Simulation summary

Calculations on GaPtScY (Amm2, #38) with PET-OMAD-S (machine-learned potential) (remark: without LO-TO splitting) yield a highest zone-center phonon of 233 cm⁻¹. Calculations on ordered YSc0.5In0.5N2 (Pmmm, #47) (at a pressure of 5 GPa) with DFT-PBEsol yield a theoretical band gap of 0.60 eV. With r²SCAN+D3(BJ)-ATM, we obtain for AlGa2In3P6 (C222, #21) a formation energy of -0.46 eV per atom. Calculations on AlBN2 (P-4m2, #115) with r²SCAN-L yield a theoretical band gap of 3.41 eV. With DFT-HSE06, we obtain for SrHgCu2As2 (P-3m1) (remark: without LO-TO splitting) a highest zone-center phonon of 175 cm⁻¹. Calculations on Al4CN2O (I-42m, #121) (at a pressure of 9 GPa) with DFT-PBEsol yield a theoretical band gap of 1.84 eV. Calculations on CsErS2 (R-3m, #166) (biaxially strained by -2.4% in the (0001) plane) with PBEsol+SOC yield a magnetic moment of 0.72 μB per atom. With HSEsol, we obtain for Ru2Sb2Y (I4/mmm, #139) (remark: without LO-TO splitting) a highest zone-center phonon of 279 cm⁻¹.